At the BEEF-vdW level, Au on the Ge site in α-GeTe (space group R3m, #160) (1 in 16) (remark: doubtful: it includes the strain energy of another functional's geometry) shows a substitutional energy of 0.7 eV.
At the r2SCAN level, intermetallic Pt5NiCu4 (space group P4/mmm, #123) shows an E_form of -0.2 eV/atom.
At the r2SCAN level, intermetallic Co2Cu3Al2(11-20) (space group R3m, #160) (5.2 Å film) shows a surface energy of 1.6 J/m^2.
At the r2SCAN level, a neutral Al-on-Au antisite in Sr2Au2Al (space group Fdd2) (30-atom cell, from the pure elements) shows a ΔEf of 1.2 eV.
According to mTASK, the barium calcium zinc nitride BaCaZnN2 (space group I4mm, #107) (remark: doubtful) has a direction-averaged hole mass mh (harmonic mean) of 0.876 m0.
According to r2SCAN, ordered Ge0.5Si0.5O2 (space group P21/c, #14) has an average distance d_avg from Si to the 6 nearest atoms of 1.793 Å.
According to PBEsol, intermetallic NbCr2W2 (space group Cm, #8) has an average DOS within approximately ±0.4 eV of the Fermi level of 0.580 states/eV per atom and a mixing enthalpy with respect to C2/m Cr3W2 and C2/m Nb3W2 of 22.39 meV per atom.
At the rev-vdW-DF2 level, a neutral Hg-on-S antisite (site 3 of 3) in HgZn3S3Se (space group R3m, #160) (32-atom cell, from the pure elements) (remark: doubtful: it includes the strain energy of another functional's geometry) shows a ΔEf of 2.9 eV.
According to r2SCAN, the (11-20) surface of CrMoCN (space group P3m1) (5.6 Å film) has a WF of 4.2 eV.
According to r2SCAN, Cu on the Ga site in zinc-blende GaAs (1 in 16) (remark: doubtful: the moment doesn't fit the electron count, so bands are partly filled on this k-mesh) has a total magnetic moment per cell of 0.889 μ_B and a maximum spin magnetic moment on a single atom of 0.167 μ_B.
At the SevenNet-l3i5+D3(BJ) (machine-learned potential) level, the rubidium potassium platinum telluride RbKPtTe2 (space group Imm2, #44) shows a lowest zone-center optical phonon frequency (negative if imaginary) of 27.73 cm-1.
According to rVV10, the neutral Cu vacancy (11-fold site) in intermetallic TiCu2Al3 (space group Pm, #6) (24-atom cell) has an average DOS within approximately ±0.4 eV of the Fermi level of 0.472 states/eV per atom.